First-principles data

ordered AlSe0.5S0.5 (#187) | GW (G0W0@PBEsol) | theoretical bandgap 2.2 eV
ordered HgGaS0.5Se1.5, sheet | DFT (PBEsol) | formation energy from the elements -0.2 eV/atom
ordered Mg0.5Zn0.5O (#156), P3m1 order with 50% unlike pairs | DFT (PBEsol) | mean atomic volume 12 Å³ per atom
BaAl2SnO6 (P4/mmm) | DFT (PBEsol) (remark: doubtful) | average DOS within approximately ±0.2 eV of the Fermi level 0.186 states/eV per atom